At the HSE06 level, the F$_{i}$–C$_{Si}$ pair in low quartz (SiO$_2$) (net spin 1 μB at charge -2 and 0 μB at charge -3) (remark: it has rearranged away from the named sites; the pair isn't bound at some charges; an unsure charge correction; such values missed their lab check) shows a Franck–Condon relaxation energy in charge state -2 after a vertical transition from charge state -3 of 3.33 eV.
At the r2SCAN on HSE06 geometries level, the Ti$_{Hf}$–Lu$_{Hf}$ pair in monoclinic HfO$_2$ [No. 14] (charge 0, spin 1/2, about C1 symmetry, nucleus: Hf with 7 O at 2.04 to 2.23 Å, 2.23 Å from the atom with the most spin) shows a spin density integrated over the atom's Voronoi cell of -0.012 electrons.